Crystal, Symmetry, System, Method, Volume [Å³ per atom]
ordered Na0.5Li0.5TaO3, R32, +4.5% uniaxial strain along [1-100], PET-OMat-S (machine-learned potential), 11.9
MgSiN2, P-6m2, -, PBE+D3(BJ), 12.9